DFT results

| formula | case | functional | remark | r(Si–B_leaving) [angstrom] | absolute value of the imaginary frequency [cm-1] | incipient Si–O bond length [angstrom] | forming bond–leaving group bond angle [deg] |
|---|---|---|---|---|---|---|---|
| the second transition state in the aqueous cleavage of the Si-B bond of SiH2(OH)-BH3⁻ (a cluster model of boron-doped silicon) by OH⁻ | 3 further explicit waters, etchant at 1 mol/L, direct path with no adduct; at this point: Si-O forms, Si-B breaks and H transfer | B3LYP-D4/C-PCM | continuum solvation is poor at so high a charge | 2.568 | 69 | 2.765 | 150 |